Computed values

Formula, Symmetry, Case, Functional, Remark, Result
CaIr3Ti2, P4/mmm, -, PBEsol, doubtful, mean density of states in a window of roughly ±0.4 eV centred on EF 0.578 states/eV per atom
Cd2CsKSb2, P-3m1, "neutral Sb monovacancy, supercell of 24 atoms", revTPSS, doubtful, M_tot per cell 0.397 Bohr magnetons; maximum atom-resolved spin moment 0.021 Bohr magnetons
Cd4SSeTe2, P-4m2, "neutral Se vacancy, 32-atom cell, from the pure elements", MACE-MPA-0 (machine-learned potential), -, E_f 2.4 eV
S4SnZr, Pmn2_1, "substitutional Bi on the Sn site, 1 in every 4 substituted", rev-vdW-DF2, -, substitutional energy 0.9 eV